{"compound": "Cs2PtTe2S", "space_group": "P-1", "method": "r2SCAN's bands and phonons, by Fröhlich's formula", "Fröhlich coupling α of the more strongly coupled carrier, with r2SCAN's phonons": 3.1}
{"compound": "TaAg3Te3Se", "space_group": "R3m", "method": "r2SCAN's bands and phonons, by Fröhlich's formula", "Fröhlich coupling α of the more strongly coupled carrier, with r2SCAN's phonons": 0.4}
{"compound": "LiMgInTe3", "space_group": "Cc", "method": "r2SCAN's bands and phonons, by Fröhlich's formula", "Fröhlich coupling α of the more strongly coupled carrier, with r2SCAN's phonons": 1.1}
{"compound": "antifluorite Be2C", "method": "r2SCAN's bands and phonons, by Fröhlich's formula", "Fröhlich coupling α of the more strongly coupled carrier, with r2SCAN's phonons": 0.6}